| Compound | Theory | Remark | Result |
|---|---|---|---|
| YScO3 (100) deposited on RuO2 (100) | r2SCAN+rVV10 | this method missed its lab check | static dielectric constant ε⊥ of the film perpendicular to its plane 20.2 |
| ZrNi in contact with AlN (10-10) | DFT-r2SCAN | - | areal energy density of the interface 1.48 J/m² |